Calculated properties

## amorphous mixed oxide of indium, gallium and zinc in the atomic proportions 1:2:1, O atom (bonded to 3 Ga and 1 Zn; 2.91 Å from the defect) at interstitial H (charge -1; as H on metal; nearest metals Ga at 1.5 Å, Ga at 2.6 Å, Ga at 2.8 Å, Ga at 3.4 Å and Zn at 3.4 Å)
r²SCAN results
remark: such values missed their lab check; a learned potential made the glass; usually not the lowest form at this charge; includes a lasting rearrangement of the glass
¹⁷O quadrupole coupling C_Q (eQV_zz/h): 3.01 MHz
electric field gradient asymmetry parameter: 0.38

## amorphous mixed oxide of indium, gallium and zinc in the atomic proportions 2:1:2, O atom (bonded to 1 Ga and 2 Zn at 1.91 to 1.97 Å), defect-free, melt-quenched sample 6
r²SCAN results
remark: such values missed their lab check; a learned potential made the glass
¹⁷O quadrupole coupling C_Q (eQV_zz/h): -1.88 MHz
electric field gradient asymmetry parameter: 0.41

## amorphous In-Ga-O with In:Ga = 3:1, O atom (bonded to 1 In and 2 Ga; 3.29 Å from the defect) at an O vacancy holding one H (charge +1; as H on metal; the missing O was bonded to 3 In and 1 Ga; nearest metals In at 2.0 Å, In at 2.4 Å, Ga at 2.5 Å, In at 2.6 Å and In at 2.8 Å)
r²SCAN results
remark: such values missed their lab check; a learned potential made the glass; includes a lasting rearrangement of the glass
¹⁷O quadrupole coupling C_Q (eQV_zz/h): 5.72 MHz
electric field gradient asymmetry parameter: 0.04

## amorphous In2O3, O atom (bonded to 4 In; 2.75 Å from the defect) at an O vacancy holding two H (charge 0; as two H on metals; the missing O was bonded to 4 In; nearest metals In at 2.1 Å, In at 2.2 Å, In at 2.4 Å, In at 2.9 Å and In at 3.9 Å)
HSE06 on r2SCAN geometries results
remark: such values missed their lab check; a learned potential made the glass
¹⁷O quadrupole coupling C_Q (eQV_zz/h): 4.69 MHz

## amorphous Ga-Zn-O with Ga:Zn = 1:1, O atom (bonded to 3 Ga at 1.83 to 1.89 Å), defect-free, melt-quenched sample 7
r²SCAN results
remark: such values missed their lab check; a learned potential made the glass
¹⁷O quadrupole coupling C_Q (eQV_zz/h): 4.98 MHz
electric field gradient asymmetry parameter: 0.34

## amorphous Ga-Zn-O with Ga:Zn = 2:1, O atom (bonded to 3 Ga; 3.73 Å from the defect) at an O vacancy holding two H (charge +2; as one H on metal and a hydroxyl; the missing O was bonded to 2 Ga and 1 Zn; nearest metals Zn at 1.7 Å, Ga at 1.8 Å, Ga at 3.1 Å, Ga at 3.3 Å and Ga at 3.3 Å)
r²SCAN results
remark: such values missed their lab check; a learned potential made the glass; includes a lasting rearrangement of the glass
¹⁷O quadrupole coupling C_Q (eQV_zz/h): 4.25 MHz
electric field gradient asymmetry parameter: 0.25

## amorphous mixed oxide of indium, gallium and zinc in the atomic proportions 5:1:6, O atom (bonded to 3 In; 3.35 Å from the defect) at interstitial H (charge +1; as a hydroxyl; nearest metals In at 2.6 Å, In at 2.7 Å, In at 2.7 Å, Zn at 2.9 Å and Ga at 2.9 Å)
HSE06 on r2SCAN geometries results
remark: such values missed their lab check; a learned potential made the glass; includes a lasting rearrangement of the glass
¹⁷O quadrupole coupling C_Q (eQV_zz/h): 5.51 MHz

## amorphous In-Zn-O with In:Zn = 1:1, O atom (bonded to 3 In and 1 Zn; 3.76 Å from the defect) at an O vacancy (charge 0; the missing O was bonded to 2 In and 2 Zn; nearest metals In at 1.7 Å, In at 2.0 Å, Zn at 2.1 Å, Zn at 2.5 Å and In at 3.6 Å)
LAK on r2SCAN geometries results
remark: such values missed their lab check; a learned potential made the glass
¹⁷O quadrupole coupling C_Q (eQV_zz/h): -1.70 MHz

## amorphous mixed oxide of indium, gallium and zinc in the atomic proportions 10:1:1, O atom (bonded to 4 In; 3.83 Å from the defect) at an O vacancy holding one H (charge -1; as H on metal; the missing O was bonded to 4 In; nearest metals In at 1.7 Å, In at 1.9 Å, In at 2.6 Å, In at 2.6 Å and In at 4.0 Å)
HSE06 on r2SCAN geometries results
remark: such values missed their lab check; a learned potential made the glass; it may ionize in a larger cell; metals trap two of the electrons, and in HSE06 such forms are almost never as stable as charge +1
¹⁷O quadrupole coupling C_Q (eQV_zz/h): -3.45 MHz

## amorphous In-Zn-O with In:Zn = 2:1, O atom (bonded to 4 In; 3.67 Å from the defect) at interstitial H (charge -1; as a hydroxyl; nearest metals In at 2.4 Å, In at 2.7 Å, In at 2.7 Å, In at 3.3 Å and In at 3.4 Å)
r²SCAN results
remark: such values missed their lab check; a learned potential made the glass; it may ionize in a larger cell; metals trap two of the electrons, and in HSE06 such forms are almost never as stable as charge +1
¹⁷O quadrupole coupling C_Q (eQV_zz/h): -1.93 MHz
electric field gradient asymmetry parameter: 0.52

## amorphous mixed oxide of indium, gallium and zinc in the atomic proportions 3:1:1, O atom (bonded to 1 In, 1 Ga and 1 Zn; 3.72 Å from the defect) at an O vacancy with one H 3.6 Å away (charge -1; as H on metal; the missing O was bonded to 2 In and 1 Zn; the metals nearest to the vacant site are In at 1.6 Å, In at 2.1 Å, In at 2.2 Å, Zn at 2.6 Å and Zn at 3.1 Å)
r²SCAN results
remark: such values missed their lab check; a learned potential made the glass; it may ionize in a larger cell; metals trap two of the electrons, and in HSE06 such forms are almost never as stable as charge +1
¹⁷O quadrupole coupling C_Q (eQV_zz/h): 4.17 MHz
electric field gradient asymmetry parameter: 0.62

## amorphous In-Zn oxide (In:Zn = 1:5), O atom (bonded to 5 Zn; 2.87 Å from the defect) at an O vacancy (charge +2; the missing O was bonded to 2 In and 2 Zn; nearest metals In at 2.2 Å, Zn at 2.2 Å, In at 2.4 Å, Zn at 2.5 Å and Zn at 3.2 Å)
LAK on r2SCAN geometries results
remark: such values missed their lab check; a learned potential made the glass; the structure isn't a minimum in HSE06; the sign means little, as η is near 1
¹⁷O quadrupole coupling C_Q (eQV_zz/h): -1.90 MHz